Formula & System & Method & ¹²C→¹³C isotope shift of the harmonic frequency for the defect's C atom [cm⁻¹] \\
\hline
silicon & complex formed by a substitutional C impurity and a substitutional Al impurity, charge -1, C3v symmetry, local vibrational mode: the 2nd highest of 2 & r2SCAN & -18.1 \\